Simulation summary

According to rev-vdW-DF2//r2SCAN+rVV10, the reaction O-H* + MoO2Cl2 → O-MoO2Cl* + HCl at a full inhibitor layer of aniline (bound by aniline + NH2* → C6H6N* + NH3; 3.8 per nm²), less one molecule per cell, on aminated monoclinic HfO2(001) with 3.8 × 10¹⁴ cm⁻² bridging NH2 and 3.8 × 10¹⁴ cm⁻² bridging OH (slab cell with a surface area of 1.06 nm²) (remark: not checked against measurements; the slab has a lower form) has an E(separated products) − E(separated reactants) of -0.45 eV.